crystal, case, theory, remark, q_IAO(Zr) in the ground state [e]
(100)-oriented orthorhombic Hf0.5Zr0.5O2 on amorphous SiO2, Zr atom (bonded to 1 H at 1.88 Å and 8 O at 2.11 to 2.62 Å; bonded to the added H; 4.0 Å into the orthorhombic Hf0.5Zr0.5O2 from the interface) at interstitial H (charge -1; 4.2 Å into the orthorhombic Hf0.5Zr0.5O2 from the interface) in a stack, DFT-HSE06, one small model of the interface; the alloy is an ordered stand-in, 1.50